Within r2SCAN with HSE06 band edges, a Si-on-Sc antisite defect (Si_Sc) in BaSc2Si3O10 (P2_1/m, No. 11) (remark: further charges may be stable) is found to have a zero-phonon transition energy for hole capture by the q = -1 defect of 4.64 eV, a Franck-Condon shift dFC for capture of a hole by a center of charge -1 of 1.77 eV, an average phonon energy for hole capture in charge state -1 of 65 meV, a classical NMP hole-capture barrier (initial charge state -1) of 1.16 eV, an emission peak energy for radiative hole capture in charge state -1 of 2.86 eV and an emission bandwidth at 300 K for hole capture by a center of charge -1 of 0.87 eV.

Within r2SCAN with HSE06 band edges, a missing Mg atom (V_Mg) in CaMgSi2O6 (C2/c, No. 15) is found to have a zero-phonon energy for electron capture at a centre of charge -1 of 3.41 eV, a structural relaxation energy after a defect of charge -1 captures an electron of 1.35 eV, a mean phonon energy of the q → q − 1 electron-capture transition with q = -1 of 81 meV, a lower limit on the Huang–Rhys factor for electron capture by a center of charge -1 of 16.6, a classical ΔEb for nonradiative electron capture at charge -1 of 0.78 eV and a PL peak position for radiative electron capture by the -1 charge state of 2.06 eV.

A F-on-S antisite defect (F_S) in AsSF (P2_1/m, No. 11) was studied in r2SCAN+rVV10 with HSE06 band edges, where its zero-phonon transition energy for hole capture by the q = -1 defect equals 2.08 eV, its Franck-Condon shift dFC for capture of a hole by a center of charge -1 equals 0.76 eV, its average phonon energy for hole capture in charge state -1 equals 23 meV, its Huang–Rhys factor (lower bound) for hole capture in the -1 charge state equals 32.7, its classical NMP hole-capture barrier (initial charge state -1) equals 0.58 eV and its emission peak energy for radiative hole capture in charge state -1 equals 1.32 eV.

Cr replacing Ga (Cr_Ga) in alpha-quartz-type GaAsO4 was studied in r2SCAN with HSE06 band edges, where its zero-phonon transition energy for hole capture by the q = 0 defect equals 3.06 eV, its Franck-Condon shift dFC for capture of a hole by a center of charge 0 equals 1.18 eV, its average phonon energy for hole capture in charge state 0 equals 80 meV, its classical NMP hole-capture barrier (initial charge state 0) equals 0.74 eV, its emission peak energy for radiative hole capture in charge state 0 equals 1.87 eV and its emission bandwidth at 300 K for hole capture by a center of charge 0 equals 0.76 eV.